Calculated properties

formula & symmetry & system & functional & result \\
\hline
PbFe$_{2}$O$_{4}$ & Cc, No. 9 & +0.75% shear, axes [010] and [001] & DFT-PBE & largest spin moment on one atom 3.526 μB; energy relative to the unstrained cell 0.040 meV/atom; shear stress 0.102 GPa \\
Rb$_{2}$Co$_{4}$O$_{7}$ & C2/m, No. 12 & - & PBE+U & largest spin moment on one atom 2.880 μB \\
Zn2Cr2MnO8 & P21/c & - & PBE+U & largest spin moment on one atom 4.560 μB \\
CoTi2O4 & Fd-3m & - & PBE+U & largest spin moment on one atom 2.540 μB \\